Calculated properties

Calculations on a (100)-oriented film of FePt₈ (roughly 8 Å in thickness, a {110} face of the cubic parent, outermost platinum substituted with silver) with HSE06 yield a magnetic moment of 0.54 Bohr magnetons per atom.